With PET-OMAD-S (machine-learned potential), we obtain for ordered Sc<sub>0.8</sub>Ga<sub>0.2</sub>N (R-3m, No. 166) a shear modulus (Hill average) of 120.3 GPa, a Young's modulus (Hill average) of 298.8 GPa, an elastic constant C11 of 391.4 GPa, an elastic constant C12 of 105.7 GPa, an elastic constant C13 of 86.23 GPa and an elastic constant C33 of 401.3 GPa.